Crystal; Theory; Remark; Reaction energy (electronic) [eV]; Free energy change of the reaction at 200 °C, 1 bar of each gas [eV]; Free energy change of the reaction at 300 °C, 1 bar of each gas [eV]; Free energy change of the reaction at 400 °C, 1 bar of each gas [eV]
net reaction Mo(CH₂CHCHCH₂)₃(gas) + 8 O₃(gas) → Mo(solid) + 12 CO₂(gas) + 9 H₂(gas); RPBE//rev-vdW-DF2; this method missed its lab check, putting depositions too far uphill; -60.16; -68.64; -70.15; -71.68